DFT results

Pb2CdSe3 (P-3m1) by PET-OMat-S (machine-learned potential) → frequency of the lowest Γ-point optical mode (negative values denote imaginary frequencies) 36.22 cm⁻¹
orthorhombic GaVHf (Imma), W-for-vanadium substitution (W(V)), 1 in 12 by r2SCAN-L (remark: doubtful: it includes the strain energy of another functional's geometry) → ΔE_sub 0.20 eV
monoclinic PtNi2F8 (001) (C2/m), 8.3 Å film by PBEsol (remark: not the ground state) → VBM depth below vacuum 6.68 eV
orthorhombic Sr4STe2Se (Cmmm) by HSEsol (remark: doubtful: it includes the strain energy of another functional's geometry) → ΔE_mix vs. Cmmm Sr4SSe3 and Cmmm Sr4STe3 41.36 meV per atom
half-Heusler NiZrGe by rVV10 → hole conductivity effective mass (directional harmonic mean) 0.591 mₑ
tetragonal ZnLa2O2 (I4/mmm), neutral O vacancy (VO), 25-atom cell, from the pure elements by r²SCAN → formation enthalpy 6.19 eV
BiInS, Te-for-S substitution (TeS) in a sheet, 1 in 12 by r²SCAN → VBM depth below vacuum 5.05 eV
Zr6CrN7 (R-3m), neutral Cr-on-Zr antisite (site 3 of 3), 42-atom cell, from the pure elements by HSE06 (remark: doubtful: it includes the strain energy of another functional's geometry) → formation enthalpy 3.04 eV
cubic InZnNiPd (110) (F-43m), 10.9 Å film by HSE06 → work function Φ 4.52 eV
SrMg2As2 (P-3m1), (10-11) surface, 16.9 Å film by HISS → calculated minimum direct band gap 2.514 eV
sodium antimony disulfide (NaSbS2), (001)-oriented film, about 11 Å thick, with Tl for the outermost Na by optB86b-vdW → VBM depth below vacuum 4.25 eV
Cs3RbHg2Sn2 (Pm), K substituting for Rb, 1 in 4 by r²SCAN → ΔE_sub 0.04 eV
tetragonal Al4NiCoRu2 (100) (I4/mmm), 10.4 Å film by HISS (remark: doubtful: it includes the strain energy of another functional's geometry) → surface energy 2.44 J m⁻²
monoclinic Zn3MgO4 (Cc), neutral native Zn interstitial (Zn(i)), 32-atom cell, from the pure elements by PBEsol → formation enthalpy 3.65 eV
Cs3MgH5 (I4/mcm), Ag substituting for Mg, 1 in 4 by HSE06 → total spin moment m_s of the cell 0.997 μB, maximum local spin moment 0.222 μB
Al2SSe2 (I41md), neutral Al vacancy, 30-atom cell, from the pure elements by PBEsol → formation enthalpy 3.43 eV
hexagonal Zn2Pd3Hf3 (P6_3/mcm), Li-for-Pd substitution (LiPd), 1 in 12 by r2SCAN+rVV10+SOC → density of states N(E) averaged over approximately E_F ± 0.4 eV 0.585 states/eV per atom
monoclinic Ga2Ag2S3Te (C2), As-for-S substitution (AsS) (site 1 of 2), 1 in 12 by PBEsol (remark: doubtful) → total spin moment m_s of the cell 0.221 μB, maximum local spin moment 0.053 μB
tetragonal NiPt4Co3 (100) (I4/mmm), 7.5 Å film by HISS (remark: doubtful: it includes the strain energy of another functional's geometry) → surface energy 1.78 J m⁻²
monoclinic Cd5S2SeTe2 (Cm) by HSE06 → unit-cell edge length a 14.55 Å, b-axis lattice constant 4.391 Å, unit-cell parameter c 10.75 Å
fergusonite LuNbO4 (C2/c), Sc substituting for Lu, 1 in 4 by r²SCAN → ΔE_sub 0.66 eV
rhombohedral HgMgI2 (11-20) (R-3m), 6.1 Å film by SevenNet-l3i5 (machine-learned potential) → surface energy 0.09 J m⁻²
triclinic FeZnPO5 (P-1), As-for-P substitution (AsP), 1 in 4 by LDA (remark: doubtful: it includes the strain energy of another functional's geometry) → ΔE_sub 4.24 eV
Cs2Rb2HgBi2 (R-3m), Sb substituting for Bi, 25% Sb by HSE06 → calculated largest energy gap near the Fermi level 0.921 eV, calculated energy gap between occupied and unoccupied states 0.921 eV